Simulation summary

compound & space group & system & theory & energy relative to the unstrained cell [meV/atom] & mean in-plane stress, positive in tension [GPa] \\
\hline
corundum-type gallium oxide & - & -2% equibiaxial strain in (0001) & GFN1-xTB (tight binding) & 7.991 & -6.326 \\
ordered Sc$_{0.5}$Al$_{0.5}$N & R3m & +0.75% equibiaxial strain in (10$\bar{1}$0) & GGA-PBEsol & 1.218 & 2.229 \\